Computed values

Within AM05, Rb2CdZnF6 (space group Fm-3m) is found to have an effective mass of electrons of 0.43 m_0.

zinc-blende GaN (space group F-43m) (+2.4% biaxial strain in the (110) plane, other dimensions held) was studied in r2SCAN, where its energy difference ΔE with respect to the unstrained lattice equals 18.81 meV per atom and its half-trace of the in-plane stress tensor (compression negative) equals 10.49 GPa.

Sn3GeSi (space group R3m) (strained +5.4% in shear between [1-100] and [0001]) was studied in LDA, where its energy difference ΔE with respect to the unstrained lattice equals 6.917 meV per atom and its tangential stress equals 1.406 GPa.

Cu2TlAlSe4 (space group I-4) was studied in r2SCAN+SOC, where its average volume per atom equals 24 Å³/atom.